DFT results

Q: What does r2SCAN with HSE06 band edges give for a Se vacancy defect (v_Se) in Mg3 S2 Se1 (Immm, No. 71) (remark: further charges may be stable)?
A: The transition level ε(+/2+) measured from the VBM is 1.85 eV, the transition level ε(+/2+) measured down from the CBM is 1.38 eV, the transition level ε(0/+) measured from the VBM is 2.31 eV and the transition level ε(0/+) measured down from the CBM is 0.91 eV.

Q: What does r2SCAN with HSE06 band edges give for interstitial O (O_i) in F1 Mo1 O4 Tm1 (C2/m, No. 12) (remark: further charges may be stable; 4f levels left out)?
A: The transition level ε(+/2+) measured from the VBM is 0.41 eV, the transition level ε(+/2+) measured down from the CBM is 4.80 eV, the transition level ε(0/+) measured from the VBM is 1.24 eV, the transition level ε(0/+) measured down from the CBM is 3.98 eV, the transition level ε(2-/0) measured from the VBM is 3.08 eV and the transition level ε(2-/0) measured down from the CBM is 2.14 eV.

Q: What does r2SCAN+rVV10 with HSE06 band edges give for Ga replacing Ge (Ga_Ge) in delta-germanium disulphide (I4_1/acd, No. 142) (remark: further charges may be stable)?
A: The transition level ε(-/0) measured from the VBM is 0.97 eV and the transition level ε(-/0) measured down from the CBM is 2.38 eV.

Task: estimate the DD-RSH-CAM result for Li replacing Sr (Li_Sr) in Mg2 S3 Sr1 (P-3m1, No. 164).
Answer: transition level ε(-/+) measured from the VBM 1.09 eV and transition level ε(-/+) measured down from the CBM 3.10 eV

Task: estimate the r2SCAN with HSE06 band edges result for a Fe vacancy defect (v_Fe) in Fe1 Pt1 Sn2 Ta2 (I-42d, No. 122) (remark: further charges may be stable).
Answer: transition level ε(+/2+) measured from the VBM 1.05 eV, transition level ε(+/2+) measured down from the CBM 0.36 eV, transition level ε(0/+) measured from the VBM 1.13 eV, transition level ε(0/+) measured down from the CBM 0.28 eV, transition level ε(-/0) measured from the VBM 1.23 eV and transition level ε(-/0) measured down from the CBM 0.18 eV

Q: What does r2SCAN with HSE06 band edges give for Eu replacing In (Eu_In) in Ga1 In3 P4 (P-43m, No. 215)?
A: The transition level ε(-/0) measured from the VBM is 0.86 eV and the transition level ε(-/0) measured down from the CBM is 0.71 eV.

Task: estimate the HSE06 hybrid DFT result for a vanadium vacancy defect (Va_V) in zircon-type lutetium vanadate (I4_1/amd, No. 141) (remark: further charges may be stable).
Answer: transition level ε(+/2+) measured from the VBM 1.58 eV, transition level ε(+/2+) measured down from the CBM 2.90 eV, transition level ε(-/+) measured from the VBM 3.23 eV, transition level ε(-/+) measured down from the CBM 1.25 eV, transition level ε(3-/-) measured from the VBM 3.97 eV and transition level ε(3-/-) measured down from the CBM 0.50 eV

Task: estimate the HSE06 hybrid DFT result for S vacancy in Cd3BeS4 (I-42m).
Answer: transition level ε(0/2+) measured from the VBM 1.33 eV and transition level ε(0/2+) measured down from the CBM 1.38 eV